DFT results

| crystal | space group | theory | D_calc [g/cm^3] | formation energy with respect to competing phases [meV atom⁻¹] | crystal binding energy relative to isolated atoms [eV/atom] |
|---|---|---|---|---|---|
| Ag2MgSnS4 | I-4 | r²SCAN+rVV10 | 4.29 | 28 | 3.64 |
| In2Ti2O7 | C2/m | DFT (r2SCAN) | 4.82 | 33 | 5.72 |